With r2SCAN+rVV10, we obtain for the etch step (*Ge)2(*GeH)SiF + HF(g) → (*Ge)(*GeH)SiF2 + *GeH (HF breaking the Si-Ge back bond; Ge in place of three of the site's Si neighbours) on Si(100)-(2×1), with one H on each dimer atom (1.18 nm² cell) a zero-point vibrational energy correction to the barrier from the adsorbed state of -0.12 eV, a zero-point contribution to the energy of the transition state above the separated reactants of -0.05 eV, a ZPE contribution to the adsorption energy of the unreacted adsorbed state of 0.07 eV and a difference in zero-point vibrational energy between the product and the separated reactants of 0.01 eV.